Computed values

Crystal, System, Method, Remark, Lower bound on log10 of the TiN(100):SiO2 uptake-rate ratio at 150 °C, Lower bound on log10 of the TiN(100):SiO2 uptake-rate ratio at 250 °C, Lower bound on log10 of the TiN(100):SiO2 uptake-rate ratio at 350 °C, Upper limit of log10 of the uptake rate on TiN(100) over that on SiO2 at 150 °C, Upper limit of log10 of the uptake rate on TiN(100) over that on SiO2 at 250 °C, Upper limit of log10 of the uptake rate on TiN(100) over that on SiO2 at 350 °C
bare TiN(100) versus amorphous SiO2 with 4.1 OH per nm², "initial uptake of bis(ethylbenzene)molybdenum after the inhibitor ethanol (100 Pa; a layer with a one-molecule gap in each cell wherever it stays), precursor at 10 Pa", transition-state theory on optB88-vdW//r2SCAN+rVV10 (no better than guessing on published processes), "r2SCAN+rVV10 missed its lab check on sticking probabilities; first steps on ideal surfaces, not a film's selectivity; one patch of a glass that a learned potential made; the limits are for a further step that takes 1 s or no time; the slab has a lower form; this approach missed its lab check on selectivity; uptake on SiO2 is rough; uptake on TiN(100) is rough", -22.9, -17.6, -14.7, -19.7, -13.3, -8.9